First-principles data

compound  case  theory  remark  activation energy from the adsorbed reactant [eV]  transition-state energy referenced to the vapour-phase reactant [eV]
reaction Ru(EtCp)(dmpd)* → Ru(CH3C(CH)CHC(CH2)CH3)(EtCp)* + H* on Ru(10-15)  dmpd: 2,4-dimethylpentadienyl  optB88-vdW//rev-vdW-DF2  the same calculation in rev-vdW-DF2 missed its lab check  0.38  -3.79